Calculated properties

Q: What does GGA-PBEsol give for Au2K (Imma)?
A: The calculated band gap E_g is 0.00 eV.

When unstrained SiO2 (phase not stated) is measured, the band gap is 9.0 eV (300 K).
Q: What does r2SCAN+D4 give for SiO2 (P6322) (+2.25% shear strain between [11-20] and [1-100])?
A: The calculated band gap E_g is 6.20 eV.

Q: What does HSE give for PdSi2 (Fm-3m) (at the lattice parameters of NiSi2)?
A: The calculated band gap E_g is 0.00 eV.

Experiment gives unstrained ZnMoO4 (wolframite, P2/c) a band gap of 3.22 eV.
Task: estimate the HSE result for beta-zinc molybdenum oxide (+3% strain along [001], no Poisson relaxation).
Answer: calculated band gap E_g 3.77 eV

Task: estimate the LDA result for Heusler AlCu2Ti (uniaxially strained by -3% along [110]).
Answer: calculated band gap E_g 0.00 eV

Task: estimate the GGA-PBEsol result for BeCd3S3Te (P3m1).
Answer: calculated band gap E_g 0.00 eV

Q: What does LAK give for La2GaCoO6 (R-3) (on the lattice of La2InGaO6)?
A: The calculated band gap E_g is 0.83 eV.

Task: estimate the HSE result for Nb2O12Sc5 (C2/m) (ε_biax = -1% in the (100) plane).
Answer: calculated band gap E_g 0.00 eV